Formula	Space group	Case	Functional	Remark	Result
β-silicon nitride	P6_3/m	iridium atom occupying a silicon lattice site, in its lowest form at each charge	r2SCAN	the spin is unsure; not checked against measurements	E(0/−) - E_VBM 2.26 eV; pressure coefficient of ε(0/-1) − EV 15 meV/GPa; d(EC − ET)/dp, 0/-1 level -1 meV/GPa
OH-for-Se substitution in a suspended 2H-WSe2 monolayer	-	-	dielectric-dependent range-separated hybrid r²SCAN	such values missed their lab check	E(+/0) - E_VBM 1.70 eV; E_CBM - E(+/0) 0.88 eV; vacuum-aligned ε(+1/0) -4.07 eV; E(0/−) - E_VBM 2.18 eV; E_CBM - E(0/−) 0.40 eV; vacuum-aligned ε(0/-1) -3.59 eV
CH_S in free-standing monolayer 1T-HfS2	-	-	r²SCAN+rVV10 + spin-orbit coupling	depends on the cell's size; one charge is never the lowest in HSE06 (negative U); such values missed their lab check	E(0/−) - E_VBM 0.24 eV; E_CBM - E(0/−) 1.33 eV; vacuum-aligned ε(0/-1) -6.41 eV
zinc-blende AlP	F-43m	interstitial Mo	DD-RSH-CAM	a lower state may be missing; less sure for a partly filled d or f shell; this method missed its lab check	E(2+/+) - E_VBM 0.75 eV; E_CBM - E(2+/+) 1.74 eV; E(+/0) - E_VBM 1.38 eV; E_CBM - E(+/0) 1.11 eV
gallium(III) arsenide	-	titanium interstitial, in its lowest form at each charge	HSE06	-	E(2+/+) - E_VBM 0.59 eV; pressure coefficient of ε(+2/+1) − EV -21 meV/GPa; d(EC − ET)/dp, +2/+1 level 138 meV/GPa
O atom adsorbed on the surface of a freestanding 1T-SnS2 monolayer	-	-	r²SCAN+rVV10 + spin-orbit coupling	the same atoms are lower as another defect; such values missed their lab check	E(2+/0) - E_VBM -0.02 eV; E_CBM - E(2+/0) 1.98 eV; vacuum-aligned ε(+2/0) -7.13 eV
3R-molybdenum disulphide	R3m	titanium interstitial	r²SCAN+rVV10 with HSE06 band edges	a lower state may be missing; a charge may not be stable; less sure for a partly filled d or f shell	E(+/0) - E_VBM 1.23 eV; E_CBM - E(+/0) 0.19 eV
4H-SiC	P63mc	Cl on C's site next to interstitial F, in its lowest form at each charge	DD-r²SCAN	not checked against measurements	E(+/0) - E_VBM 2.65 eV; pressure coefficient of ε(+1/0) − EV 5 meV/GPa; d(EC − ET)/dp, +1/0 level -2 meV/GPa
C	Fd-3m	F on C's site, in its lowest form at each charge	HSE06	-	E(+/0) - E_VBM 1.25 eV; pressure coefficient of ε(+1/0) − EV 5 meV/GPa; d(EC − ET)/dp, +1/0 level 1 meV/GPa
an extra Ca atom in hydrogenated amorphous carbon (a-C:H) with 36% H	-	mean over cells' lowest sites	DD-PBE0 on r²SCAN geometries	not checked against measurements; the glass is a bond-switching model; charge or spin leaves the guest in some cells; an electronic state is unsure	E(+/0) - E_VBM 2.40 eV
tungsten(VI) oxide	P2_1/c	aluminum atom occupying a tungsten lattice site	DD-RSH-CAM	-	E(3+/2+) - E_VBM 1.12 eV; E_CBM - E(3+/2+) 2.75 eV; E(2−/3−) - E_VBM 2.40 eV; E_CBM - E(2−/3−) 1.47 eV
m-hafnia	-	silver interstitial, net spin 1 μB at charge +2 and 0 μB at charge +1	r2SCAN	this method missed its lab check	E(2+/+) - E_VBM 0.92 eV; E_CBM - E(2+/+) 3.67 eV
monoclinic zirconium dioxide	P2_1/c	sulfur atom occupying an oxygen lattice site, on the O site with 3 Zr neighbours at a mean 2.09 Å, net spin 0 μB at charge +4 and 1 μB at charge +3	HSE06	it has rearranged away from the named sites; one charge is never the lowest (negative U)	E(4+/3+) - E_VBM 2.36 eV; E_CBM - E(4+/3+) 2.93 eV
Sn on Se's site in free-standing monolayer 2H-MoSe2	-	-	rev-vdW-DF2	such values missed their lab check	E(−/2−) - E_VBM 1.85 eV; E_CBM - E(−/2−) -0.36 eV; vacuum-aligned ε(-1/-2) -3.68 eV
tungstenite (tungsten disulphide)	P6_3/mmc	bromine atom occupying a sulfur lattice site	HSE06	this method missed its lab check	E(+/0) - E_VBM 1.09 eV; E_CBM - E(+/0) 0.50 eV
trigonal LN	-	tungsten atom occupying a niobium lattice site	DD-RSH-CAM	spin-orbit coupling matters here, and is left out; less sure for a partly filled d or f shell; the carriers may be the host's own; a charge may not be stable	E(−/2−) - E_VBM 5.73 eV; E_CBM - E(−/2−) 0.56 eV
Mg on Mo's site in free-standing monolayer 2H-MoTe2	-	-	HSE06	the defect holds the carrier little better than the perfect sheet does; a charge is only barely stable; such values missed their lab check	E(−/2−) - E_VBM 1.48 eV; E_CBM - E(−/2−) 0.09 eV; vacuum-aligned ε(-1/-2) -3.73 eV
alpha-quartz GeO2	P3121	interstitial Ru	r²SCAN with HSE06 band edges	a lower state may be missing; less sure for a partly filled d or f shell; an unsure finite-size correction; the host's gap may be too narrow	E(3+/2+) - E_VBM 2.29 eV; E_CBM - E(3+/2+) 3.19 eV; E(2+/+) - E_VBM 3.22 eV; E_CBM - E(2+/+) 2.26 eV
β-gallium(III) oxide	C2/m	oxygen monovacancy, on the O site with 3 Ga neighbours at a mean 1.91 Å, net spin 0 μB at charge +2 and 1 μB at charge +1, in a metastable form at charge +2	HSE06	one charge is never the lowest (negative U)	E(2+/+) - E_VBM 3.15 eV; E_CBM - E(2+/+) 1.06 eV
ordered Hf0.5Zr0.5O2	P-1	boron atom occupying a hafnium lattice site, an ordered alloy	DD-RSH-CAM	this method missed its lab check	E(3+/0) - E_VBM 1.65 eV; E_CBM - E(3+/0) 4.86 eV; E(0/−) - E_VBM 1.76 eV; E_CBM - E(0/−) 4.75 eV
Si2ON2	Cmc21	interstitial Mn	HSE06	a lower state may be missing; less sure for a partly filled d or f shell; the host's gap may be too narrow; this method missed its lab check	E(2+/+) - E_VBM 3.53 eV; E_CBM - E(2+/+) 3.07 eV; E(+/−) - E_VBM 4.78 eV; E_CBM - E(+/−) 1.82 eV; E(−/3−) - E_VBM 6.28 eV; E_CBM - E(−/3−) 0.32 eV
yttrium aluminum garnet (Y3Al5O12)	-	ruthenium interstitial	HSE06	a lower state may be missing; less sure for a partly filled d or f shell; the host's gap may be too narrow; this method missed its lab check	E(4+/3+) - E_VBM 1.32 eV; E_CBM - E(4+/3+) 4.98 eV; E(3+/2+) - E_VBM 2.37 eV; E_CBM - E(3+/2+) 3.92 eV; E(2+/+) - E_VBM 3.90 eV; E_CBM - E(2+/+) 2.39 eV
aluminum antimonide	-	chromium atom occupying an aluminum lattice site	HSE06	spin-orbit coupling matters here, and is left out; less sure for a partly filled d or f shell; this method missed its lab check	E(0/−) - E_VBM 0.55 eV; E_CBM - E(0/−) 1.21 eV; E(−/2−) - E_VBM 1.37 eV; E_CBM - E(−/2−) 0.39 eV
I at the P site of monolayer black phosphorus (free-standing)	-	-	rev-vdW-DF2	such values missed their lab check	E(0/−) - E_VBM 1.12 eV; E_CBM - E(0/−) -0.33 eV; vacuum-aligned ε(0/-1) -4.04 eV
zinc telluride	-	cobalt atom occupying a zinc lattice site	DD-RSH-CAM	spin-orbit coupling matters here, and is left out; less sure for a partly filled d or f shell; a charge may not be stable; this method missed its lab check	E(0/−) - E_VBM 2.79 eV; E_CBM - E(0/−) 0.02 eV
cubic Y2O3	Ia-3	Ni on Y's site, in its lowest form at each charge	HSEsol	not checked against measurements	E(+/0) - E_VBM 1.28 eV; pressure coefficient of ε(+1/0) − EV 34 meV/GPa; d(EC − ET)/dp, +1/0 level -7 meV/GPa
hexagonal boron nitride	-	chromium atom occupying a boron lattice site	DD-RSH-CAM	less sure for a partly filled d or f shell; this method missed its lab check	E(+/0) - E_VBM 1.89 eV; E_CBM - E(+/0) 4.84 eV; E(0/−) - E_VBM 5.02 eV; E_CBM - E(0/−) 1.71 eV
rhombohedral aluminium fluoride	-	carbon atom occupying a fluorine lattice site	HSE06	the host's gap may be too narrow	E(3+/2+) - E_VBM 3.35 eV; E_CBM - E(3+/2+) 7.19 eV; E(2+/+) - E_VBM 3.77 eV; E_CBM - E(2+/+) 6.76 eV; E(+/0) - E_VBM 5.03 eV; E_CBM - E(+/0) 5.51 eV
hexagonal La2O3	P-3m1	Er on La's site	r²SCAN with HSE06 band edges	r2SCAN misplaces the host's 4f levels; the host's gap may be too narrow; the carriers probably lie mostly on the host's atoms	E(0/−) - E_VBM 4.87 eV; E_CBM - E(0/−) 0.42 eV
magnesia	-	magnesium monovacancy, in its lowest form at each charge	HSEsol	not checked against measurements	E(−/2−) - E_VBM 1.01 eV; pressure coefficient of ε(-1/-2) − EV 12 meV/GPa; d(EC − ET)/dp, -1/-2 level 52 meV/GPa
tetragonal PTO	P4mm	chlorine interstitial	r²SCAN with HSE06 band edges	a lower state may be missing; the guest may have taken a host atom's site; the host's gap is unsure; the carriers probably lie mostly on the host's atoms	E(+/−) - E_VBM 1.03 eV; E_CBM - E(+/−) 2.03 eV
Se substituting for Pt in free-standing monolayer 1T-PtSe2	-	-	dielectric-dependent range-separated hybrid r²SCAN	such values missed their lab check	E(+/0) - E_VBM 0.53 eV; E_CBM - E(+/0) 1.95 eV; vacuum-aligned ε(+1/0) -5.92 eV